We ran GGA-PBE on Na4SeSO8 in F222 and found that its bulk modulus K is 39 GPa.
When magnesium germanium nitride in R3m, no. 160 is calculated with PET-OMat-S (machine-learned potential), the bulk modulus K is 125 GPa.
We ran GGA-PBE on CoCuAl in P3m1 and found that its bulk modulus K is 135 GPa.
When ordered Sn0.5625Si0.4375 in Cm, no. 8 is calculated with PET-OMat-S+D3(BJ) (machine-learned potential), the bulk modulus K is 52 GPa.
When Al2B2P3N in Fmm2, no. 42 is calculated with GGA-PBEsol, the bulk modulus K is 138 GPa.
When AgTe3 in Im-3m, no. 229 is calculated with PET-OMAD-S (machine-learned potential), the bulk modulus K is 58 GPa.
We ran GGA-PBE on Sc3HfN4 in Pm-3m, no. 221 and found that its bulk modulus K is 219 GPa.
We ran PET-MAD-S 1.6 (machine-learned potential) on Ga5AlP2NAs3 in Pm and found that its bulk modulus K is 79 GPa.
We ran r²SCAN on GaInSbP in R3m, no. 160 and found that its bulk modulus K is 60 GPa.
When GaAl5As6 in P31m, no. 157 is calculated with GGA-PBEsol, the bulk modulus K is 72 GPa.
When Al2CS in P3m1, no. 156 is calculated with MACE-MPA-0+D3(BJ) (machine-learned potential), the bulk modulus K is 109 GPa.
We ran PET-OMat-S (machine-learned potential) on InGaPAs in P3m1 and found that its bulk modulus K is 57 GPa.
When In5NAs4 in R3m, no. 160 is calculated with PET-MAD-S 1.6 (machine-learned potential), the bulk modulus K is 62 GPa.
We ran PET-OMat-S (machine-learned potential) on SnGeSiN4 in P21/m and found that its bulk modulus K is 165 GPa.
When Mg6SeS5 in P31m, no. 157 is calculated with GGA-PBEsol, the bulk modulus K is 56 GPa.
When SiGe5C6 in P31m, no. 157 is calculated with GGA-PBEsol, the bulk modulus K is 172 GPa.
When Sc2Ge2S5 in P-3m1, no. 164 is calculated with LDA, the bulk modulus K is 54 GPa.
When ordered ZnSe0.2Te0.8 in I-4, no. 82 is calculated with PET-MAD-S 1.6 (machine-learned potential), the bulk modulus K is 49 GPa.
We ran GGA-PBE on AlInO3 in Imma, no. 74 and found that its bulk modulus K is 181 GPa.
When AlGaAsP in I212121, no. 24 is calculated with PET-OMat-S (machine-learned potential), the bulk modulus K is 70 GPa.
We ran PET-OMAD-S (machine-learned potential) on MgLi3 in Fm-3m, no. 225 and found that its bulk modulus K is 19 GPa.
We ran GGA-PBEsol on NiCo4Fe5 in P4/mmm, no. 123 and found that its bulk modulus K is 210 GPa.
In the lab, In2HgTe4 (I-42m) shows a bulk modulus of 29.9 GPa (defect stannite, single crystal, 77 K, ultrasonic). We ran r²SCAN on defect stannite In2HgTe4 and found that its bulk modulus K is 27 GPa.
We ran rev-vdW-DF2 on WTaS4 in P-6m2, no. 187 and found that its bulk modulus K is 58 GPa.